{"compound": "amorphous InGaZnO4 with 6.9 OH per nm²", "system": "band of the umbrella of CH3 bonded to Si (2 modes per cell) at the reacting site before the step O-H* + O-SiMe2(NMe2)* → (O)2SiMe2* + HNMe2 (earlier: SiMe2(NMe2)2 binds at O-H and loses NMe2 as HNMe2), 1.2 nm² cell", "method": "rev-vdW-DF2", "remark": "such values missed their lab check in r2SCAN+rVV10; one small patch, and a learned potential made the glass", "intensity-weighted ⟨ν̃_harm⟩ [cm^-1]": 1243}
{"compound": "β-gallium oxide", "system": "In-Si pair (In_{Ga}–Si_{Ga}), charge +1, at a 6-fold site of Ga and a 4-fold site of Ga, C1 symmetry, local vibrational mode: the 2nd highest of 4", "method": "HSE06 at r2SCAN's lattice", "remark": "its lab check passed, but had no case like this", "mode frequency (harmonic) [cm^-1]": 912}
{"compound": "rhombohedral LaAlO3", "space_group": "R-3c", "system": "Hf on Al's site next to N on O's site, charge +2, C1 symmetry, local vibrational mode: the only one found about its light atoms", "method": "PBEsol at r2SCAN's lattice", "remark": "its lab check passed, but had no case like this", "mode frequency (harmonic) [cm^-1]": 906}
{"compound": "OH-terminated 4H-SiC(0001) (one OH per surface Si atom)", "system": "band of the O-H stretch of hydrogen-bonded OH bonded to Si (the 2nd highest in wavenumber of 3 such; one mode per cell) at the reacting site after the step O-H* + HfCl4 → O-HfCl3* + HCl, 1.0 nm² cell", "method": "rev-vdW-DF2", "remark": "an idealized termination; the product may have lower forms", "harmonic normal-mode frequency [cm^-1]": 3380}
{"compound": "α-cristobalite SiO₂(101) surface with 4.9 single silanol groups per nm²", "system": "band of the N-N stretch of NH2 bonded to N and Ru (mixed with the wag of NH2 bonded to N and Ru; one mode per cell) at the reacting site after the step O-Ru(EtCp)* + N2H4 → O-Ru(NHNH2)* + EtCpH (earlier: Ru(EtCp)(dmpd) binds at O-H and loses dmpd as Hdmpd; dmpd = 2,4-dimethylpentadienyl), 1.6 nm² cell", "method": "rev-vdW-DF2", "remark": "such values missed their lab check in r2SCAN+rVV10; the product may have lower forms", "harmonic normal-mode frequency [cm^-1]": 922}
{"compound": "otherwise H-saturated Si(110) surface", "system": "band of the scissor of BH2 bonded to two Ge (one mode per cell) at the reacting site after the step B2H6(g) → BH3* + BH3(g) (at two bonded surface atoms (bare Ge and bare Ge)), 1.3 nm² cell", "method": "r2SCAN+rVV10", "remark": "the product may have lower forms", "harmonic normal-mode frequency [cm^-1]": 1067, "ν̃_harm with H replaced by ²H [cm^-1]": 793}
{"compound": "Si₀.₅Ge₀.₅(100) with OH bonded to each dimer's Si and H bonded to its Ge, alternating from side to side along the dimer row", "system": "band of the O-H stretch of OH bonded to Si (2 modes per cell) at the reacting site before the step O-H* + Hf(NMe2)4 → O-Hf(NMe2)3* + HNMe2, 1.2 nm² cell", "method": "rev-vdW-DF2", "remark": "one random arrangement of the alloy", "intensity-weighted ⟨ν̃_harm⟩ [cm^-1]": 3663}
{"compound": "hexagonal lanthanum oxide", "system": "C replacing La (C_{La}), charge +1, at a 4-fold site of O, 4-fold site of O and a 4-fold site of O, C1 symmetry, local vibrational mode: the 6th highest of 6, mostly of atoms other than the defect's C", "method": "r²SCAN", "remark": "its lab check passed, but had no case like this; the structure may be metastable in r2SCAN", "mode frequency (harmonic) [cm^-1]": 658, "harmonic wavenumber ν̃ with the defect's carbon-12 atom replaced by carbon-13 [cm^-1]": 656}
{"compound": "Mo(110) with no preadsorbed species", "system": "band of the C-H stretch of CH3 bonded to three Mo (one mode per cell) at the reacting site after the step AlMe2(OiPr) → AlMe(OiPr)* + Me*, 1.1 nm² cell", "method": "GGA-PBEsol", "remark": "such values missed their lab check in r2SCAN+rVV10; the product may have lower forms", "harmonic normal-mode frequency [cm^-1]": 2766}
{"compound": "β-Si₃N₄(0001) covered with OH (6.0 nm⁻²) and NH (6.0 nm⁻²)", "system": "band of the symmetric Hf-Cl stretch of Cl bonded to Hf (one mode per cell) at the reacting site after the step O-H* + HfCl4 → O-HfCl3* + HCl, 1.5 nm² cell", "method": "rev-vdW-DF2", "remark": "such values missed their lab check in r2SCAN+rVV10; the product may have lower forms; less sure, as it couples to atoms that were held", "harmonic normal-mode frequency [cm^-1]": 364}
{"compound": "hydroxylated (-111) surface of monoclinic HfO₂ with 2.3 terminal OH/nm² and 2.3 bridging OH/nm²", "system": "band of the torsion of OH bonded to Hf (mixed with the Hf-O stretch of OH bonded to Hf; one mode per cell) at the reacting site before the step O-H* + InMe3 → O-InMe2* + CH4, 1.3 nm² cell", "method": "GGA-PBEsol", "remark": "such values missed their lab check in r2SCAN+rVV10", "harmonic normal-mode frequency [cm^-1]": 537}
{"compound": "zinc-blende InP", "space_group": "F-43m", "system": "O on P's site next to Sn on In's site, charge 0, C3v symmetry, local vibrational mode: the 2nd highest of 2, in a phonon gap", "method": "r²SCAN", "remark": "its lab check passed, but had no case like this", "mode frequency (harmonic) [cm^-1]": 190, "vibrational wavenumber in the harmonic approximation using a cell with 64 sites and a single k point [cm^-1]": 186}